DFT (r2SCAN) gives the Ta-Nb-Mo-W compound Ta4Nb2Mo5W (No. 139) a density of states N(E) averaged over approximately E_F ± 0.4 eV of 0.720 states/eV per atom, a highest zone-center phonon frequency of the computed cell of 253.8 cm⁻¹ and a ΔH_mix relative to Ta2NbMo3 (P4/mmm) and Ta2NbW3 (P4/mmm) of 0.079 meV per atom.
hybrid DFT (HSE06) gives the V-Pd compound VPd3 (No. 166) a density of states N(E) averaged over approximately E_F ± 0.4 eV of 0.479 states/eV per atom, a spin polarization near the Fermi level of 10.40 % and a maximum local spin moment of 1.908 μ_B.
HISS predicts that the Pt-Au-Zn compound Pt3AuZn2 (No. 123) has a density of states N(E) averaged over approximately E_F ± 0.4 eV of 0.225 states/eV per atom.
DFT (r2SCAN) gives HfTiNi2Si8 (P2/m) a density of states N(E) averaged over approximately E_F ± 0.4 eV of 0.334 states/eV per atom, a highest zone-center phonon frequency of the computed cell of 451.8 cm⁻¹ and a ΔH_mix relative to TiNiSi4 (R-3m) and HfNiSi4 (R-3m) of 6.228 meV per atom.
DFT (r2SCAN) predicts that ordered Cd0.5Zn1.5AuAg3 (No. 12) has a density of states N(E) averaged over approximately E_F ± 0.4 eV of 0.258 states/eV per atom, a highest zone-center phonon frequency of the computed cell of 178.1 cm⁻¹ and a ΔH_mix relative to AuAg2Zn (P4/mmm) and CdAg2Zn (P4/mmm) of 3.291 meV per atom.
r²SCAN+SOC gives the Ag-Pt-Cu-Al compound AgPt3Cu2Al2 (No. 69) a density of states N(E) averaged over approximately E_F ± 0.4 eV of 0.265 states/eV per atom.
HSE12s predicts that AuPd (Pmma) (on the lattice of AuAg) has a density of states N(E) averaged over approximately E_F ± 0.4 eV of 0.425 states/eV per atom.
DFT (PBEsol) gives Zr4Al5B3 (zirconium aluminum boride) (No. 187) a density of states N(E) averaged over approximately E_F ± 0.4 eV of 0.182 states/eV per atom, a Voigt–Reuss–Hill shear modulus of 88.01 GPa, a VRH Young's modulus of 218.2 GPa, a highest zone-center phonon frequency of the computed cell of 614.0 cm⁻¹, a Poisson's ratio (Voigt–Reuss–Hill average) of 0.240 and a polycrystalline longitudinal elastic wave velocity v_l of 7.218 km s⁻¹.
r²SCAN+D3(BJ) predicts that Al2HfN2 (aluminum hafnium nitride) (No. 12) has a density of states N(E) averaged over approximately E_F ± 0.4 eV of 0.283 states/eV per atom.
DFT (PBEsol) predicts that Pt2Co5NiGe4 (platinum cobalt nickel germanide) (No. 42) has a density of states N(E) averaged over approximately E_F ± 0.4 eV of 0.998 states/eV per atom, a spin polarization near the Fermi level of -56.70 % and a maximum local spin moment of 1.092 μ_B.
vdW-DF2 gives ZrMoTe4 (Pmmn) a density of states N(E) averaged over approximately E_F ± 0.4 eV of 0.719 states/eV per atom.
hybrid DFT (HSE06) predicts that niobium monocarbide (No. 189) has a density of states N(E) averaged over approximately E_F ± 0.4 eV of 0.388 states/eV per atom and a highest zone-center phonon frequency of the computed cell of 810.4 cm⁻¹.
hybrid DFT (HSE06) predicts that TiNbB4 (titanium niobium boride) (No. 47) (m/n superlattice, m = 1, n = 1) has a density of states N(E) averaged over approximately E_F ± 0.4 eV of 0.206 states/eV per atom.
TPSS gives the Ti-Ru compound TiRu (No. 123) a density of states N(E) averaged over approximately E_F ± 0.4 eV of 0.289 states/eV per atom.
hybrid DFT (HSE06) gives ordered NbTaSi0.25Ge0.75 (No. 38) (remark: doubtful) a density of states N(E) averaged over approximately E_F ± 0.4 eV of 0.410 states/eV per atom.
N12 predicts that the Co-Ni-Cu-Sn compound Co2NiCu3Sn6 (No. 148) (at 16 GPa) has a density of states N(E) averaged over approximately E_F ± 0.4 eV of 0.473 states/eV per atom.
HISS gives Sn2TaSe4Te2 (No. 12) a density of states N(E) averaged over approximately E_F ± 0.4 eV of 0.211 states/eV per atom.
DFT (r2SCAN) gives Co2InGe2 (cobalt indium germanide) (No. 12) a density of states N(E) averaged over approximately E_F ± 0.4 eV of 0.441 states/eV per atom and a highest zone-center phonon frequency of the computed cell of 321.0 cm⁻¹.
r²SCAN+D3(BJ)-ATM predicts that TaZr4TiN6 (tantalum zirconium titanium nitride) (No. 99) has a density of states N(E) averaged over approximately E_F ± 0.4 eV of 0.356 states/eV per atom.
SCAN predicts that PbGe12Si3 (No. 156) has a density of states N(E) averaged over approximately E_F ± 0.4 eV of 0.116 states/eV per atom.
r²SCAN+rVV10 gives the Zr-Co-Sn compound ZrCo2Sn (No. 139) a density of states N(E) averaged over approximately E_F ± 0.4 eV of 0.291 states/eV per atom, a spin polarization near the Fermi level of 37.98 % and a maximum local spin moment of 1.236 μ_B.
DFT (PBEsol) gives Sn5GeSi3C3 (No. 8) (biaxially strained by +2% in the (010) plane) a density of states N(E) averaged over approximately E_F ± 0.4 eV of 0.153 states/eV per atom, a strain energy of 9.028 meV per atom and an average of the two in-plane principal stresses (tension taken as positive) of 3.419 GPa.
hybrid DFT (HSE06) predicts that NbAu4 (I4/m) has a density of states N(E) averaged over approximately E_F ± 0.4 eV of 0.564 states/eV per atom.
GFN1-xTB (tight binding) predicts that ZrSnPt3Se10 (zirconium tin platinum selenide) (No. 156) (at 6 GPa) has a density of states N(E) averaged over approximately E_F ± 0.4 eV of 0.519 states/eV per atom.